Task: estimate the r2SCAN meta-GGA result for layered hexagonal (held flat) Al0.75Sc0.25N with Gd on 2.08% of the cation sites (stress-free, one quasi-random Al35Sc12GdN48 cell) (remark: not checked against measurements).
Answer: a-axis lattice parameter 3.416 Å and lattice parameter c 4.280 Å

Q: What does DD-RSH-CAM give for interstitial As in HfO2 (Pca21) (remark: a lower state may be missing; this method missed its lab check)?
A: The transition level ε(−1/+1) measured from the VBM is 4.42 eV and the transition level ε(−1/+1) measured down from the CBM is 2.68 eV.